Task: estimate the r2SCAN+rVV10+SOC result for N_Se point defect in suspended monolayer 2H-MoSe2 (remark: such values missed their lab check).
Answer: (1+/0) defect level above the top of the valence band -0.23 eV, (1+/0) defect level below the bottom of the conduction band 1.69 eV, vacuum-referenced (+1/0) charge transition level -5.71 eV, (0/1−) defect level above the top of the valence band 0.69 eV, (0/1−) defect level below the bottom of the conduction band 0.77 eV and vacuum-referenced (0/-1) charge transition level -4.79 eV

Q: What does r2SCAN+rVV10//rev-vdW-DF2 give for CH3NHCCH2 adsorbed on the Ni (111) facet (remark: the same calculation in rev-vdW-DF2 missed its lab check)?
A: The formation energy w.r.t. CH4(g) + NH3(g) + H2(g) is 2.86 eV.